Compound & Space group & Functional & Density-of-states mass of the electrons [mₑ] & Density-of-states mass of the holes [mₑ] & Mean hole mass [mₑ] & Electrons' least distance to the next band, among the states near their edge [eV] & Electron mass in the lightest direction [mₑ] & Electron mass in the heaviest direction [mₑ] \\
\hline
Ga3AlN4 & Pm & a calculation of effective masses (r2SCAN on HSE06's structure, without spin-orbit coupling) & 0.22 & 1.95 & 1.58 & 2.30 & 0.22 & 0.24 \\